Calculated properties

According to r2SCAN+U, Ti4LaCa3O12 (Pm) has a formation energy of -3.5 eV/atom.